When Zn_Hf in HfZrO₄ [Pc] (total magnetic moment 0 μB for q = 0 and 1 μB for q = -1) is calculated with HSE06 (remark: one charge is never the lowest (negative U); one vibration describes it poorly; the host also self-traps holes; from an extrapolated curve; such barriers missed their lab check, and real ones can be far lower), the E_b (Marcus), hole capture, q = -1 is 0.23 eV.

We ran HSE06 on r2SCAN geometries on an O atom (bonded to 1 In, 1 Ga and 1 Zn; 3.26 Å from the defect) at an O vacancy (charge 0; the missing O was bonded to 2 In and 2 Zn; nearest metals In at 1.5 Å, Zn at 1.8 Å, Zn at 2.2 Å, Ga at 3.0 Å and In at 3.1 Å) in amorphous In-Ga-Zn oxide (In:Ga:Zn = 1:1:4) (remark: such values missed their lab check; a learned potential made the glass) and found that its NQCC C_Q for ¹⁷O is 3.99 MHz.

When a Ga atom (bonded to 5 O; 2.72 Å from the defect) at an O vacancy with one H 2.1 Å away (charge -1; as H on metal; the missing O was bonded to 2 Ga and 1 Zn; the metals nearest to the vacant site are Ga at 1.6 Å, Zn at 1.9 Å, Ga at 1.9 Å, Ga at 2.7 Å and Zn at 3.4 Å) in a-In–Ga–Zn–O with cation ratio In:Ga:Zn = 2:1:1 is calculated with LAK on r2SCAN geometries (remark: such values missed their lab check; a learned potential made the glass; it may ionize in a larger cell; metals trap two of the electrons, and in HSE06 such forms are almost never as stable as charge +1), the nuclear quadrupole coupling constant C_Q of ⁷¹Ga is 9.2 MHz.

When Ba on Hf's site next to Ta on Hf's site in monoclinic HfO2 [P21/c] (charge -2, spin 1/2, about C1 symmetry, nucleus: O with 1 Ta at 2.06 Å and 2 Hf at 2.08 to 2.14 Å, 2.06 Å from the atom with the most spin) is calculated with r2SCAN on HSE06 geometries, the ¹⁷O C_Q is 1.86 MHz and the spin density integrated over the atom's Voronoi cell is 0.036 electrons.

We ran r2SCAN+rVV10 on Ti[N(CH3)2]4 adsorbed on the clean (111) surface of Pd (intact molecule, surface coverage 0.95 nm^-2) and found that its net atoms-in-molecules (Bader) charge on the adsorbate is 0.33 e and its adsorption-induced work function change is -1.97 eV.

We ran TASK on r2SCAN geometries on cubic BN (F-43m) with S on 3.12% of the N sites (2.7×10²¹ cm⁻³) (periodic array of neutral dopants, at the undoped r2SCAN lattice, no spin-orbit coupling) (remark: not checked against measurements) and found that its Fermi level position above the conduction band edge of the undoped host in the rigid-band approximation (RBA) at the same electron count is 0.785 eV and its Fermi-level DOS of the undoped crystal in the rigid-band approximation (RBA) at the same electron density n is 5.5e+21 per eV per cm³.

When a Ga atom (bonded to 4 O; 2.33 Å from the defect) at interstitial H (charge -1; as a hydroxyl; nearest metals Ga at 2.3 Å, Ga at 2.4 Å, In at 2.8 Å, In at 2.8 Å and Zn at 2.9 Å) in amorphous In-Ga-Zn oxide (In:Ga:Zn = 1:1:2) is calculated with r2SCAN (remark: such values missed their lab check; a learned potential made the glass; it may ionize in a larger cell; metals trap two of the electrons, and in HSE06 such forms are almost never as stable as charge +1; includes a lasting rearrangement of the glass), the nuclear quadrupole coupling constant C_Q of ⁷¹Ga is -10.1 MHz and the quadrupole asymmetry parameter η is 0.53.

When Pd_Ga in β-Ga₂O₃ (Ga site in a shell of 6 O, mean radius 2.00 Å, charge states +1 and 0 with net moments of 0 μB and 1 μB respectively) is calculated with DD-r2SCAN (remark: from an extrapolated curve; such barriers missed their lab check, and real ones can be far lower), the height of the crossing point above the initial-state minimum in the configuration coordinate diagram, electron capture at q = +1 is 0.45 eV.

When gaseous GeMe3(NC4H8) (name: trimethyl(pyrrolidino)germane) is calculated with G0W0@ωB97X-D3(BJ)//ωB97X-D3(BJ), the ionization energy of occupied level 1, counted from the highest, degenerate levels grouped is 8.1 eV, the ionization energy of occupied level 2, counted from the highest, degenerate levels grouped is 10.6 eV, the ionization energy of occupied level 3, counted from the highest, degenerate levels grouped is 11.1 eV, the ionization energy of occupied level 4, counted from the highest, degenerate levels grouped is 11.6 eV, the ionization energy of occupied level 5, counted from the highest, degenerate levels grouped is 12.0 eV and the ionization energy of occupied level 6, counted from the highest, degenerate levels grouped is 12.9 eV.

When the Mo impurity in a Σ3 [11̄0](112) symmetric tilt boundary of FCC Ir (dopant on Ir site, 2.76 dopant atoms/nm²) is calculated with PBEsol+SOC + Landauer transport (remark: the same calculation in r2SCAN missed its lab check on pure metals' clean boundaries; the solute hardly binds there; the solute's site lies off the boundary plane; may not be converged), the solute-induced increase in specific grain boundary resistance is 0.085 fΩ m², the areal resistance is 0.686 fΩ m², the mean electron reflection probability is 56.6 % and the ballistic Landauer conductance per unit area is 0.8246 ×10¹⁵ S/m².

We ran RPBE//rev-vdW-DF2 on additional H adatom on Co/Si-terminated CoSi(100) already covered with 17.9 H per nm² (A = 1.17 nm²) (remark: the same calculation in rev-vdW-DF2 missed its lab check on clean surfaces) and found that its formation energy relative to H₂(g) is 0.13 eV and its ΔΔE_ads vs. clean surface (positive = weaker binding) is 0.24 eV.

We ran r2SCAN with a full core hole on an O atom (of a hydroxyl; neighbours In at 2.29 Å (which has 6 O), In at 2.40 Å (6 O), In at 2.44 Å (6 O); H at 0.981 Å; 0.98 Å from the defect) at interstitial H (charge +1; as a hydroxyl; nearest metals In at 2.5 Å, In at 2.7 Å, In at 2.9 Å, In at 3.2 Å and In at 3.3 Å) in amorphous oxide of In and Ga in the atomic ratio 3:1 (1 eV smearing, energy calibration from the experimental ZnO peak position) (remark: not checked against measurements; a learned potential made the glass) and found that its O K-edge XAS peak cross-section (1st of 2 peaks) is 1.20 Mb and its σ_peak (O K-edge, 2nd of 2 peaks) is 1.12 Mb.

When the surface reaction Mo(NH₃)P(PF₃)₂(ads) → Mo(NH₃)P(PF₃)(ads) + PF₃(ads) on Mo/N-terminated β-Mo₂N(001) is calculated with harmonic transition-state theory on r2SCAN+rVV10//rev-vdW-DF2 (remark: the same calculation in rev-vdW-DF2 missed its lab check on barriers; only an estimate, as no saddle converged), the log10 k_fwd (s⁻¹) at 200 °C is 0.7, the log10 k_fwd (s⁻¹) at 300 °C is 2.9, the log10 k_fwd (s⁻¹) at 400 °C is 4.4 and the log10(k_rev/s⁻¹) at 300 °C, per site at unit coverages is 4.0.

We ran RPBE at r2SCAN's lattice on C on N's site next to Li on Al's site in wurtzite AlN [P63mc] (charge -2, C3v symmetry, local vibrational mode: the only one, mostly of atoms other than the defect's C and Li, in a phonon gap) (remark: its lab check passed, but had no case like this) and found that its harmonic wavenumber ν̃ is 589 cm⁻¹.

We ran r2SCAN+rVV10 on the reaction P=O + H2 → P(H)-OH of one molecule with one P=O bond in phosphosilicate glass (PSG) with P:Si = 1:8 (Si₃₂P₄O₇₄ model) (average of 3 typical bonds) (remark: this method missed its lab check on reaction energies; the glass is a bond-switching model) and found that its energy of reaction from the separated gas molecule and glass, negative when energetically favored is 0.66 eV.

When Sb impurity in TiSi₂ [Cmcm] (chemical potentials bounded by the elemental phases or spontaneous vacancy formation, competing compounds not considered) is calculated with optB86b-vdW on r2SCAN geometries (remark: the same calculation in r2SCAN missed its lab check), the Q (V_Si mechanism, equilibrium, Ti-rich, from the most stable site) is 0.33 eV and the equilibrium activation energy Q for diffusion via Si vacancies in the Si-rich limit, measured from its lowest-energy site is 1.18 eV.

We ran harmonic transition-state theory on optB88-vdW//rev-vdW-DF2 on the reaction SiF2N(CH3)2* → N(CH3)2* + SiF2* on Si-terminated ZrSi2(021) (axes c < a < b) (remark: the same calculation in rev-vdW-DF2 missed its lab check on barriers) and found that its log10 k_fwd (s⁻¹) at 200 °C is 4.9, its log10 k_fwd (s⁻¹) at 300 °C is 6.2, its log10 k_fwd (s⁻¹) at 400 °C is 7.2 and its log10(k_rev/s⁻¹) at 300 °C, per site at unit coverages is 4.4.

When Sb solute substituting for Pt at the 60° dislocation with Burgers vector 1/2⟨110⟩ in Pt [Fm3̄m] (b = 1/2⟨110⟩, line direction ⟨110⟩, slip plane (111), defect spacing of 8.3 Å along the line) is calculated with PBEsol, the distance between Sb and its closest neighboring atom in the bulk is 2.77 Å and the Löwdin charge of Sb in the bulk is 0.15 e.

We ran PBEsol on r2SCAN+rVV10 geometries on an unsupported ultrathin film of rutile-phase GeO₂ (P42/mnm) consisting of 6 cation planes parallel to (101) (2×1 slab model with a 46 Å² cross section, 2 NH₃ added to each of its two faces) (remark: not checked against measurements; sensitive to the arrangement of H) and found that its absolute vacuum-level difference between the two surfaces is 0.00 eV.

When the aqueous oxidation of the Si-H bond of Si-H at a corner of a ten-atom cage cut from silicon and capped with H, as on a (111) face (a cluster model of silicon) by H2O2 with HCl (3 extra explicit H2O, preassociated etchant at 1 mol/L, concerted oxidation) is calculated with ωB97M-V/SMD//B3LYP-D4 (remark: this method missed its lab check; probably too high, as this functional overestimates saddles with a long O-O bond), the electronic energy of the transition state relative to the separated reactants (Si-O forms, H-O forms, Si-H breaks, O-O breaks and 2 H transfers) is 96.2 kJ/mol.

We ran ωB97M-V/C-PCM//B3LYP-D4 on OH⁻-mediated Si–Ge bond scission in the SiGe model cluster SiH₂(GeH₃)-GeH₃ in water (4 additional explicit water molecules, 1 M etchant, associative mechanism) (remark: this method missed its lab check; ωB97M-V's barriers for Ge and SiGe are far above those from measured etch rates) and found that its largest free energy barrier at 25 °C measured from the reactants or any preceding minimum is 46.8 kJ/mol and its per-bond log10 TST rate (rate in s⁻¹) for 1 M etchant at T = 25 °C is 4.6.

When the first intermediate in the aqueous oxidation of the Si-Sb bond of SiH2(OH)-SbH2 (a cluster model of antimony-doped silicon) by H2O2 with F⁻ (3 further explicit waters, etchant at 1 mol/L, its parts already together, multistep oxidation; at this point: adduct) is calculated with ωB97M-V/SMD//B3LYP-D4, the Wiberg bond order (WBO) of the silicon–antimony bond to the leaving group is 0.70, the IAO charge on the central Si atom is 1.06 e and the leaving-antimony IAO charge is -0.15 e.

When S-covered Cu(100) at a coverage of 15.8 S atoms/nm², starting from the clean surface (cell area 1.01 nm²) is calculated with rev-vdW-DF2//r2SCAN+rVV10 (remark: a rebuilt layer, which a real surface needn't reach; r2SCAN+rVV10 missed its lab check on level shifts), the E_vac − E_F is 5.59 eV and the Φ(modified) − Φ(unmodified) is 0.83 eV.

We ran r2SCAN on a Zn atom (bonded to 5 O; to 4 O without the defect; 3.79 Å from the defect) at an O vacancy with one H 2.7 Å away (charge -1; as H on metal; the missing O was bonded to 1 In, 1 Ga and 1 Zn; the metals nearest to the vacant site are Zn at 1.8 Å, In at 1.8 Å, In at 2.8 Å, In at 2.9 Å and Ga at 3.1 Å) in a-In–Ga–Zn–O with cation ratio In:Ga:Zn = 4:2:3 (remark: such values missed their lab check; a learned potential made the glass; metals trap two of the electrons, and in HSE06 such forms are almost never as stable as charge +1) and found that its C_Q (e²qQ/h) of ⁶⁷Zn is 13.8 MHz and its quadrupole asymmetry parameter η is 0.35.